## α-NaVO2
PBEsol results
remark: not the ground state; doubtful: the average over energy may be far from the value at the Fermi level itself, and can even change the other way
spin polarization around the Fermi energy: 93.40 %

## cubic perovskite barium ruthenate, +1% uniaxial deformation along [111]
PBE results
spin polarization around the Fermi energy: -0.77 %

## MnFePd6 (space group Fm-3m, No. 225)
PBE results
remark: doubtful
spin polarization around the Fermi energy: -25.26 %

## VSn2S6 (space group P-3m1), at 3 GPa
r2SCAN results
spin polarization around the Fermi energy: 86.32 %
maximum local spin moment: 1.389 μB

## Pb2TiRuO6 (space group I4/m, No. 87)
PBE results
spin polarization around the Fermi energy: -99.69 %
maximum local spin moment: 1.054 μB

## Ti3Co3Ge2Si (space group P-62m), +0.5% biaxial strain in the (0001) plane
PBE results
spin polarization around the Fermi energy: 11.18 %
maximum local spin moment: 0.261 μB
strain energy: 0.220 meV per atom
average in-plane stress (tensile positive): 0.943 GPa

## CeTi2Ga2Sb (space group P4mm, No. 99), at a pressure of 2 GPa
PBE results
spin polarization around the Fermi energy: 43.96 %
maximum local spin moment: 0.685 μB

## Ba2Mn3As2O2 (space group I-4m2, No. 119), -2% uniaxial deformation along [110]
PBE results
remark: doubtful
spin polarization around the Fermi energy: -46.96 %